r²SCAN + spin-orbit coupling predicts that p-type transport in monoclinic Na₂MgGeO₄ (Pc, monoclinic) (remark: The holes are so heavy that they may hop rather than move in bands, which the calculation assumes) has a Seebeck coefficient (1e+18 cm⁻³ doping, 600 K) of 848 uV/K, a Seebeck coefficient (1e+19 cm⁻³ doping, 600 K) of 649 uV/K, a Seebeck coefficient (1e+20 cm⁻³ doping, 600 K) of 451 uV/K and a Seebeck coefficient (1e+21 cm⁻³ doping, 600 K) of 255 uV/K.
HSE06 + spin-orbit coupling gives holes in HfSi2O6 (C2/c) a Seebeck coefficient (1e+18 cm⁻³ doping, 600 K) of 788 uV/K, a Seebeck coefficient (1e+19 cm⁻³ doping, 600 K) of 589 uV/K, a Seebeck coefficient (1e+20 cm⁻³ doping, 600 K) of 392 uV/K and a Seebeck coefficient (1e+21 cm⁻³ doping, 600 K) of 199 uV/K.
r²SCAN + spin-orbit coupling gives holes in NaHgPO4 (Cmcm) a Seebeck coefficient (1e+18 cm⁻³ doping, 600 K) of 808 uV/K, a Seebeck coefficient (1e+19 cm⁻³ doping, 600 K) of 610 uV/K, a Seebeck coefficient (1e+20 cm⁻³ doping, 600 K) of 412 uV/K and a Seebeck coefficient (1e+21 cm⁻³ doping, 600 K) of 221 uV/K.
r²SCAN + spin-orbit coupling predicts that holes in CeHf3O8 (P1) has a Seebeck coefficient (1e+18 cm⁻³ doping, 600 K) of 768 uV/K, a Seebeck coefficient (1e+19 cm⁻³ doping, 600 K) of 570 uV/K, a Seebeck coefficient (1e+20 cm⁻³ doping, 600 K) of 373 uV/K and a Seebeck coefficient (1e+21 cm⁻³ doping, 600 K) of 191 uV/K.
HSE06 + spin-orbit coupling gives electron carriers in orthorhombic Ge₂S₃ (Pnma, orthorhombic) a Seebeck coefficient (1e+18 cm⁻³ doping, 600 K) of -670 uV/K, a Seebeck coefficient (1e+19 cm⁻³ doping, 600 K) of -472 uV/K, a Seebeck coefficient (1e+20 cm⁻³ doping, 600 K) of -274 uV/K and a Seebeck coefficient (1e+21 cm⁻³ doping, 600 K) of -91 uV/K.
r²SCAN + spin-orbit coupling predicts that p-type transport in rhombohedral LiSr₃NbO₆ (R3̄c, rhombohedral) has a Seebeck coefficient (1e+18 cm⁻³ doping, 600 K) of 805 uV/K, a Seebeck coefficient (1e+19 cm⁻³ doping, 600 K) of 606 uV/K, a Seebeck coefficient (1e+20 cm⁻³ doping, 600 K) of 408 uV/K and a Seebeck coefficient (1e+21 cm⁻³ doping, 600 K) of 214 uV/K.
r²SCAN + spin-orbit coupling predicts that electron carriers in triclinic Sr₄Hf₃ZrO₁₂ (P1̄, triclinic) has a Seebeck coefficient (1e+18 cm⁻³ doping, 600 K) of -623 uV/K, a Seebeck coefficient (1e+19 cm⁻³ doping, 600 K) of -427 uV/K, a Seebeck coefficient (1e+20 cm⁻³ doping, 600 K) of -243 uV/K and a Seebeck coefficient (1e+21 cm⁻³ doping, 600 K) of -102 uV/K.
r²SCAN + spin-orbit coupling predicts that p-type transport in Ag₂MgGaF₇ weberite (remark: The holes are so heavy that they may hop rather than move in bands, which the calculation assumes) has a Seebeck coefficient (1e+18 cm⁻³ doping, 600 K) of 858 uV/K, a Seebeck coefficient (1e+19 cm⁻³ doping, 600 K) of 659 uV/K, a Seebeck coefficient (1e+20 cm⁻³ doping, 600 K) of 460 uV/K and a Seebeck coefficient (1e+21 cm⁻³ doping, 600 K) of 260 uV/K.
r²SCAN + spin-orbit coupling gives p-type transport in monoclinic AgAlSeS (Cc, monoclinic) a Seebeck coefficient (1e+18 cm⁻³ doping, 600 K) of 762 uV/K, a Seebeck coefficient (1e+19 cm⁻³ doping, 600 K) of 564 uV/K, a Seebeck coefficient (1e+20 cm⁻³ doping, 600 K) of 367 uV/K and a Seebeck coefficient (1e+21 cm⁻³ doping, 600 K) of 177 uV/K.
HSE06 + spin-orbit coupling predicts that p-type transport in monoclinic La₃Ge₃Cl₂ (C2/m, monoclinic) has a Seebeck coefficient (1e+18 cm⁻³ doping, 600 K) of -16 uV/K, a Seebeck coefficient (1e+19 cm⁻³ doping, 600 K) of -16 uV/K, a Seebeck coefficient (1e+20 cm⁻³ doping, 600 K) of -17 uV/K and a Seebeck coefficient (1e+21 cm⁻³ doping, 600 K) of -27 uV/K.
HSE06 + spin-orbit coupling predicts that electron carriers in monoclinic GaAl₂As₃ (Cc, monoclinic) has a Seebeck coefficient (1e+18 cm⁻³ doping, 600 K) of -569 uV/K, a Seebeck coefficient (1e+19 cm⁻³ doping, 600 K) of -372 uV/K, a Seebeck coefficient (1e+20 cm⁻³ doping, 600 K) of -188 uV/K and a Seebeck coefficient (1e+21 cm⁻³ doping, 600 K) of -80 uV/K.
HSE06 + spin-orbit coupling predicts that electron carriers in monoclinic Sr₃MoO₆ (P2₁/c, monoclinic) has a Seebeck coefficient (1e+18 cm⁻³ doping, 600 K) of -679 uV/K, a Seebeck coefficient (1e+19 cm⁻³ doping, 600 K) of -482 uV/K, a Seebeck coefficient (1e+20 cm⁻³ doping, 600 K) of -292 uV/K and a Seebeck coefficient (1e+21 cm⁻³ doping, 600 K) of -131 uV/K.